First-principles data

Compound  System  Functional  Remark  Result
the reaction HfNI2* → HfI2* + N* on Hf/N-terminated HfN(100)  -  harmonic transition-state theory on RPBE//rev-vdW-DF2  -  log10(k1/s⁻¹), forward step, T = 200 °C -21.1; log10(k1/s⁻¹), forward step, T = 300 °C -15.2; log10(k1/s⁻¹), forward step, T = 400 °C -11.0; log10 kb (s⁻¹ per site, unit coverages) at 300 °C 6.9
the reaction Ir(C2H4)2(acac)* → Ir(C2H4)(acac)* + C2H4* on Ir(211) precovered with 7.7 O per nm²  1.82 nm² cell, acac: acetylacetonate  harmonic transition-state theory on r²SCAN+rVV10//rev-vdW-DF2  the same calculation in rev-vdW-DF2 missed its lab check on clean surfaces' barriers; DFT didn't follow the whole path; may be too fast, as any rise to the separated fragments isn't counted  log10(k1/s⁻¹), forward step, T = 200 °C 3.7; log10(k1/s⁻¹), forward step, T = 300 °C 5.3; log10(k1/s⁻¹), forward step, T = 400 °C 6.4; log10 of the reactive uptake coefficient at 300 °C, excluding site blocking by the layer 0.0
surface step NH₃* + F* → NH₂* + HF* on the Al/Cu-terminated (101) surface of θ-CuAl₂  -  harmonic transition-state theory on r²SCAN+rVV10//rev-vdW-DF2  the same calculation in rev-vdW-DF2 missed its lab check on barriers; a lower minimum lies just before the saddle  log10 of the site-normalized forward rate constant in s⁻¹ at unit coverages, 200 °C -2.5; log10 of the site-normalized forward rate constant in s⁻¹ at unit coverages, 300 °C 0.2; log10 of the site-normalized forward rate constant in s⁻¹ at unit coverages, 400 °C 2.0
reaction Co(iPr-dad)2* → Co(CH3CH(CH3)NCHCNCH(CH3)CH3)(iPr-dad)* + H* on Si-terminated CoSi2(111) precovered with 5.4 Cl per nm²  1.49 nm² cell, iPr-dad: 1,4-diisopropyl-1,4-diazabutadiene  harmonic transition-state theory on rev-vdW-DF2  this method missed its lab check on clean surfaces' barriers; the barrier may be too high, as the path starts above the reactants' lowest state; may be too fast, as any rise to the separated fragments isn't counted  log10(k1/s⁻¹), forward step, T = 200 °C 4.5; log10(k1/s⁻¹), forward step, T = 300 °C 6.1; log10(k1/s⁻¹), forward step, T = 400 °C 7.2
CH₃OH(a) → CH₃(a) + OH(a), RuAl(110), Al/Ru termination  -  harmonic transition-state theory on rev-vdW-DF2  this method missed its lab check on barriers; the path may rise further; only an estimate, as no saddle converged  log10(k1/s⁻¹), forward step, T = 200 °C 5.1; log10(k1/s⁻¹), forward step, T = 300 °C 6.2; log10(k1/s⁻¹), forward step, T = 400 °C 7.0; log10 kb (s⁻¹ per site, unit coverages) at 300 °C -3.4; log10 of the reaction probability per incident gas molecule at 300 °C -4.2
surface reaction (CH₃)₃CNH₂_ads → (CH₃)₃CNH_ads + H_ads on Mo(110) with 10.7 × 10¹⁴ cm⁻² of preadsorbed NH  1.12 nm² cell  harmonic transition-state theory on rev-vdW-DF2  this method missed its lab check on clean surfaces' barriers; may be too fast, as any rise to the separated fragments isn't counted  log10(k1/s⁻¹), forward step, T = 200 °C 2.8; log10(k1/s⁻¹), forward step, T = 300 °C 4.6; log10(k1/s⁻¹), forward step, T = 400 °C 5.9; log10 of the reactive uptake coefficient at 300 °C, excluding site blocking by the layer -8.0
CH₃CH₂I* → CH₂CH₂I* + H* on Cp-precovered Ru(0001) (1.9 Cp/nm²)  1.59 nm² cell  harmonic transition-state theory on rev-vdW-DF2  this method missed its lab check on clean surfaces' barriers; the saddle is mainly another motion than the bond's breaking; may be too fast, as any rise to the separated fragments isn't counted; a reactant or product has no intact minimum; further bonds break past the saddle  log10(k1/s⁻¹), forward step, T = 200 °C 12.3; log10(k1/s⁻¹), forward step, T = 300 °C 12.5; log10(k1/s⁻¹), forward step, T = 400 °C 12.6
reaction Rh(cyclo[CCH2CH2CHCHCH2CH2CH])(acac)* → Rh(acac)* + cyclo[CCH2CH2CHCHCH2CH2CH]* on Rh(211)  acac: acetylacetonate  harmonic transition-state theory on rev-vdW-DF2  this method missed its lab check on barriers; an adsorbate's ring lies on the surface, and has nearly left its metal  log10(k1/s⁻¹), forward step, T = 200 °C 11.8; log10(k1/s⁻¹), forward step, T = 300 °C 11.9; log10(k1/s⁻¹), forward step, T = 400 °C 12.0
reaction Ti(N(CH3)2)4* → Ti(CH3NCH2)(N(CH3)2)3* + H* on Si-terminated C54-TiSi2(111) precovered with 13.2 H per nm²  1.82 nm² cell  harmonic transition-state theory on optB88-vdW//rev-vdW-DF2  the same calculation in rev-vdW-DF2 missed its lab check on clean surfaces' barriers; the surface itself rearranges; the layer rearranges into a lower form than its reference; the layer has a lower arrangement that the search missed; counts from the reactant's rearranged layer; the search may have missed a lower arrangement of the layer; may include a further rebuilding of the surface; may be too fast, as any rise to the separated fragments isn't counted  log10(k1/s⁻¹), forward step, T = 200 °C -4.8; log10(k1/s⁻¹), forward step, T = 300 °C -2.2; log10(k1/s⁻¹), forward step, T = 400 °C -0.4
PtF₂ + H → PtF + HF reaction with all species adsorbed on Pt(111)  -  harmonic transition-state theory on r²SCAN+rVV10//rev-vdW-DF2  the same calculation in rev-vdW-DF2 missed its lab check on barriers; the path may rise further; only an estimate, as no saddle converged  log10 of the site-normalized forward rate constant in s⁻¹ at unit coverages, 200 °C 8.0; log10 of the site-normalized forward rate constant in s⁻¹ at unit coverages, 300 °C 9.0; log10 of the site-normalized forward rate constant in s⁻¹ at unit coverages, 400 °C 9.6; log10 kb (s⁻¹ per site, unit coverages) at 300 °C 5.0
SiHCH₃* dissociation to SiCH₃* and H* on NiSi(010) with mixed Ni/Si termination (indexed with b < a < c)  -  harmonic transition-state theory on optB88-vdW//rev-vdW-DF2  the same calculation in rev-vdW-DF2 missed its lab check on barriers; no saddle was found on the path  log10(k1/s⁻¹), forward step, T = 200 °C 11.8; log10(k1/s⁻¹), forward step, T = 300 °C 12.1; log10(k1/s⁻¹), forward step, T = 400 °C 12.4; log10 kb (s⁻¹ per site, unit coverages) at 300 °C 10.1